First-principles data

Q: What does rev-vdW-DF2 give for Ir(cyclo[C(CH2CH2)CHCHCHCH])(cod) adsorbed on Ir(100) (cod: 1,5-cyclooctadiene) (remark: an adsorbate's ring lies on the surface, and has nearly left its metal)?
A: The minimum Ir-Ir bond length between adsorbate and surface is 2.70 angstrom, the minimum bond length from adsorbed-species carbon to surface iridium is 2.14 angstrom, the length of the longest Ir-C bond within the adsorbed species is 2.27 angstrom and the longest C–C bond in the adsorbed species is 1.54 angstrom.